Simulation summary

At the r2SCAN+rVV10 level, the band of the O-H stretch of hydrogen-bonded OH bonded to Si (the higher in wavenumber of 2 such; 2 modes per cell) at the reacting site before the step O-H* + HfCl4 → O-HfCl3* + HCl on α-quartz SiO2(0001) with 9.7 geminal silanols per nm² (1.4 nm² cell) (remark: such values missed their lab check in r2SCAN+rVV10; rough for a hydrogen-bonded group) shows a Morse estimate of the anharmonic vibrational wave number of 3349 1/cm.